Computed values

Compound	Symmetry	Functional	Optical dielectric constant calculated with r2SCAN	measured
NaO12P3Sn4	R3c, #161	DFT-r2SCAN	3.37	-
wurtzite CdS	P63mc	DFT-r2SCAN	5.40	electronic permittivity = 5.31 (wurtzite)
C2Li2O4	C2/m, #12	DFT-r2SCAN	2.39	-
B4S3Se	P-3m1, #164	DFT-r2SCAN	5.65	-